diamond cubic silicon (Fd$\bar{3}$m), S$_\text{Si}$, charge +1, spin 1/2, about C3v symmetry, nucleus: S with 4 Si at 2.42 to 2.46 Å, part of the defect, 2.45 Å from the atom with the most spin | HSE06 hybrid DFT | C$_{Q}$(³³S): -0.43 MHz | quadrupole asymmetry parameter: 0.00 | integrated spin magnetization in the atom's Voronoi volume: 0.042 electrons | site-projected net spin of s character (PAW sphere): 0.058 electrons | p-orbital spin population in the atom's PAW sphere: -0.020 electrons | d-orbital spin population in the atom's PAW sphere: 0.001 electrons